First-principles data

- (10-10) slab in vacuum with 6 cation layers cleaved from bulk wurtzite AlN (space group P6_3mc), (2×1) cell, 2 H2O(ads)/31 Å² on each side: r²SCAN+rVV10 (remark: not checked against measurements) spacing between cation layers 1 and 2 (counted from the surface, mean of both faces) 2.700 Å, spacing between cation layers 2 and 3 (counted from the surface, mean of both faces) 2.688 Å, spacing between cation layers 3 and 4 (counted from the surface, mean of both faces) 2.687 Å
- ferroelectric Pca2_1 Hf0.5Zr0.5O2(001) film sandwiched between Ti-terminated TiN(111) electrodes under short-circuit conditions, 8 cation planes thick, ordered alloy, rock-salt TiN strained to fit the film, abrupt single-domain model, polarization counted from cubic fluorite, polarized from bottom to top, with one O vacancy between cation planes 3 and 4 from the bottom, on a site that is fourfold in the bulk, one per 79 Å², neutral cell, planes counted from the interface that the polarization points away from: r²SCAN+rVV10 (remark: not checked against measurements; the film became distorted at an interface) defect-induced band shift relative to the Fermi level in cation plane 1 0.00 eV, defect-induced band shift relative to the Fermi level in cation plane 2 -0.01 eV, defect-induced band shift relative to the Fermi level in cation plane 3 0.08 eV, defect-induced band shift relative to the Fermi level in cation plane 4 0.08 eV, defect-induced band shift relative to the Fermi level in cation plane 5 -0.01 eV, defect-induced band shift relative to the Fermi level in cation plane 6 0.00 eV
- *C2H5 → *CH3CH + *H on the Si/Ti-terminated Ti5Si3(0001) facet: optB88-vdW//rev-vdW-DF2 (remark: the same calculation in rev-vdW-DF2 missed its lab check; the program warned about an electronic state; its magnetic state may differ from rev-vdW-DF2's; the barrier may be too low, as DFT didn't follow the whole path) activation barrier from the adsorbed reactant 0.98 eV
- initially bare NiSi(010), in the setting Pnma, whose b is the shortest axis, after adsorbing 10.6 F per nm², removal of one surface atom as Ni(g), 1.13 nm² cell: r²SCAN+rVV10 (remark: not checked against measurements; a rebuilt layer, which a real surface needn't reach; an upper bound; the starting surface has a lower form) removal energy (at the easiest site found, with any ligands taken from the surface) 5.66 eV
- adsorbed MoONCl3 on β-phase Mo2N(001) with a mixed Mo–N termination: rev-vdW-DF2 (remark: some starts fell apart, so it may be short-lived) Mo-O bond length within the adsorbate 1.86 Å
- isolated neutral Ti–Pb atom pair, lowest-lying state found, measured from the free-atom dissociation limit: scalar-relativistic LDA (remark: not checked against measurements) interaction energy (0.3 Å apart) 10079.9 eV, interaction energy (0.35 Å apart) 6745.2 eV, interaction energy (0.4 Å apart) 4621.9 eV, interaction energy (0.45 Å apart) 3267.4 eV, interaction energy (0.5 Å apart) 2379.9 eV, interaction energy (0.6 Å apart) 1327.7 eV
- isolated Ru atom on suspended defect-free single-layer 2H-MoS2, strained 6% biaxially in tension: rev-vdW-DF2 on r²SCAN+rVV10 geometries (remark: the same calculation in r2SCAN+rVV10 missed its lab check) binding energy (at its deepest site, against the free atom, positive if bound) 4.65 eV
- Cu (#225), Ge substituting for Cu at the unstable stacking fault for 1/6[11-2] slip on (111): RPBE on r²SCAN geometries (remark: not checked against measurements) segregation energy (on the site nearest the fault plane, negative if bound) -0.073 eV
- shorted ferroelectric capacitor with P4mm PbTiO3(001) meeting the terminal Rh plane of RhAl(001) at both interfaces, 16 cation planes thick, ending in TiO2 below and PbO above, CsCl-type RhAl strained to fit the film, abrupt single-domain model, polarized away from the top interface, planes counted from the interface that the polarization points away from: r²SCAN+rVV10 (remark: not checked against measurements; the electrode is strained by up to 7.8%) out-of-plane polar cation-anion offset in cation plane 13 0.33 Å, out-of-plane polar cation-anion offset in cation plane 14 0.25 Å, out-of-plane polar cation-anion offset in cation plane 15 0.29 Å, out-of-plane polar cation-anion offset in cation plane 16 0.24 Å
- near-interfacial N-on-O defect (H added) in Al2O3 (amorphous) on In2O3(001) (bixbyite), in bixbyite In2O3, 7.2 Å from interface 1: TASK (remark: one site in one model; shallow levels aren't counted; the passivant doesn't stay bonded at the defect) stable charge with the Fermi level at the VBM of bixbyite In2O3 4 e, stable charge with the Fermi level at the CBM of bixbyite In2O3 0.00 e
- amorphous phase of In-Ga-Zn-O with 2:1:1 cation stoichiometry, In atom (neighbours O at 2.02, 2.02, 2.13, 2.15 and 2.17 Å; nearest metal Zn at 3.08 Å; 2.52 Å from the defect) at interstitial H (charge +1; as a hydroxyl; nearest metals In at 2.4 Å, In at 2.5 Å, Ga at 2.6 Å, In at 2.8 Å and In at 3.0 Å): HSE06 on r²SCAN geometries (remark: such values missed their lab check, which had only other elements; a learned potential made the glass) quadrupole coupling C_Q of ¹¹⁵In -235 MHz, field-gradient asymmetry η 0.86
- reduced-density amorphous InGaZnO4 (ρ = 4.75 g cm⁻³), O atom (bonded to 2 In and 2 Zn; to 1 In and 2 Zn without the defect; 3.41 Å from the defect) at an O vacancy (charge +2; the missing O was bonded to 3 In; nearest metals In at 2.3 Å, In at 2.5 Å, In at 2.7 Å, Ga at 3.2 Å and Ga at 3.6 Å): r2SCAN (remark: such values missed their lab check; a learned potential made the glass) quadrupole coupling C_Q of ¹⁷O -3.22 MHz, field-gradient asymmetry η 0.12
- Ge–Si bond cleavage in Ge(SiH3)3-SiH3 (a cluster model of SiGe) by F⁻ in aqueous solution, 1 M etchant, +3 explicit H2O, direct reaction, no adduct formed: LC-ωPBE-D3(BJ)/SMD//B3LYP-D4 (remark: this method missed its lab check) Gibbs energy of the reactant complex relative to the separated reactants (25 °C) 36.6 kJ/mol, Gibbs energy of the first transition state relative to the separated reactants (Ge-F forms and Ge-Si breaks, 25 °C) 195.7 kJ/mol, Gibbs energy of the intermediate relative to the separated reactants (with the bond broken and a new group on the center, 25 °C) 196.3 kJ/mol, Gibbs energy of the second transition state relative to the separated reactants (Ge-O forms and H transfer, 25 °C) 199.6 kJ/mol, Gibbs energy of the product complex relative to the separated reactants (25 °C) 78.8 kJ/mol
- gas-phase dissociation TiCp(NH2)2 → TiCp(NH2) + NH2: PBE0-D3(BJ)//ωB97X-D3(BJ) (remark: not checked against measurements) bond dissociation energy at 0 K 3.77 eV
- W (110), bare, reaction HCOOH → CHO2* + H* (by C-H scission), 1.13 nm² supercell: optB88-vdW//r²SCAN+rVV10 (remark: not checked against measurements) reaction energy (from the separated reactants to the adsorbed products) -2.06 eV
- free-standing hexagonal BN monolayer with one B atom replaced by C: HSE06 (remark: such values missed their lab check) transition level above valence band (+1/0) 3.02 eV, transition level relative to the vacuum level (+1/0) -3.54 eV, transition level above valence band (0/-1) 5.86 eV, transition level relative to the vacuum level (0/-1) -0.71 eV
- rutile TiO2 with 2 Ti replaced by Al and 1 oxygen vacancy in a supercell of 8 formula units, most stable configuration found, (101)-oriented film at 50% of the strain needed to lattice-match MoO2, P1 symmetry, axes of the ideal rutile cell: LDA (remark: the same calculation in PBEsol on the r2SCAN+rVV10 structure missed its lab check) optical permittivity along a 5.37, optical permittivity along b 5.50, optical permittivity along c 6.49
- amorphous phase of In-Ga-Zn-O with 2:2:1 cation stoichiometry, O atom (bonded to 1 In and 3 Ga at 1.90 to 2.29 Å), quenched sample no. 5, free of defects: HSE06 on r²SCAN geometries (remark: such values missed their lab check; a learned potential made the glass) quadrupole coupling C_Q of ¹⁷O -1.58 MHz
- free-standing (111) slab of polar orthorhombic (Pca21) ZrO2 with 5 cation layers, unpassivated film, in-plane lattice biaxially strained by +1.5%, c is the polar axis: r²SCAN+rVV10 (remark: not checked against measurements) mean bond length of O bound to 2 cations (at the polarization's negative face) 2.01 Å, mean Bader charge of O bound to 2 cations (at the polarization's negative face) -1.26 e, mean bond length of O bound to 3 cations (at the polarization's negative face) 2.17 Å, mean Bader charge of O bound to 3 cations (at the polarization's negative face) -1.34 e, mean bond length of O bound to 4 cations (at the polarization's negative face) 2.22 Å, mean Bader charge of O bound to 4 cations (at the polarization's negative face) -1.34 e
- Ti:Hf0.5Zr0.5O2 in the antipolar Pbca phase, 6.25 cation% Ti, lattice-matched to the polar phase's (111) plane under +1% biaxial strain, own minimum-energy orientation, cation disorder from a single Hf15Zr15Ti2O64 SQS: r2SCAN (remark: not checked against measurements) shortest edge of the pseudocubic cell 5.036 Å, middle edge of the pseudocubic cell 5.087 Å, longest edge of the pseudocubic cell 5.266 Å
- amorphous Si46N32C26H28 (SiCN:H, [H] = 21 at.%), reaction Si-H + NH3 → Si-NH2 + H2 of one molecule with one Si-H bond, cleavage of one 1.49 Å bond chosen for a low-lying transition state, between an attacked Si bonded to 1 H and 3 C and a leaving H bonded to 1 Si: PBE0-D3(BJ) on r²SCAN+rVV10 geometries (remark: the same calculation in r2SCAN+rVV10 missed its lab check on reaction energies; the glass is a bond-switching model; this glass's gap and easiest reactions may be those of defects) reaction energy (from the free gas and the empty glass, with the by-product removed to the gas, negative if favourable) -0.53 eV
- insertion channel of the gas-phase SiCl2 + TiBr4 reaction leading to Ti(SiBrCl2)Br3: PW6B95-D3(BJ)//ωB97X-D3(BJ) (remark: the same calculation in ωB97M-V missed its lab check on activation energies; part of the path wasn't followed, so the barrier may be higher) transition-state enthalpy at 298 K (relative to the separated reactants, singlet path) 7.8 kJ/mol
- isolated neutral Sn–Xe atom pair, lowest-energy state found, μ > 0 for Xe(δ+) polarity: scalar-relativistic r²SCAN dipole moment (0.35 Å apart) 4.13 D, dipole moment (0.4 Å apart) 5.79 D, dipole moment (0.45 Å apart) 0.91 D, dipole moment (0.5 Å apart) 0.49 D, dipole moment (0.6 Å apart) 0.03 D, dipole moment (0.7 Å apart) 1.02 D
- amorphous Al2O3 with 7.2 OH per 100 Å² of surface, reaction O-H* + MoO2Cl2 → O-MoO2Cl* + HCl at a full inhibitor layer of phenol (bound by phenol + OH* → C6H5O* + H2O; 3.6 per nm²), 1.11 nm² supercell: r²SCAN+rVV10 (remark: not checked against measurements; one patch of a glass that a learned potential made; the separated products may be too high; the slab has a lower form) reaction energy (from the separated reactants to the separated products) -0.10 eV